Calculated properties

## pristine Mo(110), surface Mo atom (bonded to 10 Mo, and to Si of the adsorbate; level with the adsorbate-free surface's top heavy atom; one of 2 alike) beside reacted SiH3Cl (split into SiH2 (on Mo), H (on Mo) and Cl (on Mo)), adsorbate coverage of 0.89 per nm²
r2SCAN ΔSCF on r2SCAN+rVV10 geometries results
remark: its lab check passed, but had no case like this; other products may be lower
Mo 3d5/2 binding energy (referenced to the Fermi level, calibrated to one measured line): 227.64 eV
Mo 3d5/2 core-level shift with respect to the substrate line: -0.25 eV
Mo 3d5/2 BE shift from the substrate line (initial-state part only): -0.21 eV
Mo 3d5/2 XPS shift due to final-state effects, measured from the substrate's own peak: -0.04 eV